First-principles data

## Zn4SeSPo2 in #82, +3% axial strain along [110] at fixed cross-section
HSE06 results
remark: without LO-TO splitting
top zone-centre optical mode: 262 cm^-1